DFT results

Y5Re2O12 [#12] by DFT (r2SCAN) (remark: the magnetic order is undecided) → maximum on-site magnetic moment 0.47 μ_B, saturation magnetic polarisation Js 0.00 T, energy change from FM to the most stable non-FM ordering 0.0 meV per magnetic atom
Nb8Fe [#139] by DFT (r2SCAN) (remark: the magnetic order is undecided) → maximum on-site magnetic moment 2.14 μ_B, saturation magnetic polarisation Js 0.03 T, magnitude of the spin polarization at the Fermi level 8 %, energy change from FM to the most stable non-FM ordering 1 meV per magnetic atom
ZrNi4As2 [#136] by DFT (r2SCAN) (remark: the magnetic order is undecided) → maximum on-site magnetic moment 0.13 μ_B, saturation magnetic polarisation Js 0.07 T, magnitude of the spin polarization at the Fermi level 9 %, energy change from FM to the most stable non-FM ordering 1 meV per magnetic atom
Mg2Mn3Al [#194] by DFT (r2SCAN) → maximum on-site magnetic moment 3.67 μ_B, saturation magnetic polarisation Js 0.00 T, magnitude of the spin polarization at the Fermi level 0.00 %, energy change from FM to the most stable non-FM ordering -115 meV per magnetic atom
orthorhombic CrVO4 by DFT (r2SCAN) → maximum on-site magnetic moment 2.34 μ_B, saturation magnetic polarisation Js 0.00 T, energy change from FM to the most stable non-FM ordering -17 meV per magnetic atom; vs experimental value: ordered moment 2.1 μB (CrVO4 type, for Cr, neutron diffraction)
Mg2NiTa2O8 [#15] by DFT (r2SCAN) (remark: the magnetic order is undecided) → maximum on-site magnetic moment 1.67 μ_B, saturation magnetic polarisation Js 0.16 T, energy change from FM to the most stable non-FM ordering 0.0 meV per magnetic atom
Co2Ge3 [#15] by DFT (r2SCAN) (remark: the magnetic order is undecided) → maximum on-site magnetic moment 0.09 μ_B, saturation magnetic polarisation Js 0.02 T, magnitude of the spin polarization at the Fermi level 40 %, energy change from FM to the most stable non-FM ordering 1 meV per magnetic atom
Fe5IrSi2 [#115] by DFT (r2SCAN) → maximum on-site magnetic moment 2.82 μ_B, saturation magnetic polarisation Js 1.46 T, magnitude of the spin polarization at the Fermi level 26 %, energy change from FM to the most stable non-FM ordering 89 meV per magnetic atom